When the (10-10) surface of Sc2Ta2W3Re2 in P-3m1 is calculated with r2SCAN+rVV10, the E_surf is 2.8 J/m².

We ran r²SCAN on Zn2CrO4 (zinc chromium oxide) in P4_122 and found that its computed smallest direct band-gap energy E_g,dir is 0.10 eV.